formula, system, method, remark, "difference in vacancy-mediated diffusion activation energy from Ru self-diffusion, taken as barrier difference less vacancy binding energy [eV]"
Nb_Ru substitutional defect in amorphous Ru₅₀Ti₅₀, average over sites, PBEsol on r²SCAN geometries, the same calculation in r2SCAN missed its lab check; a learned potential made the glass; only 2 sites gave a value; sites were chosen for an easy hop of the host's atom, 0.01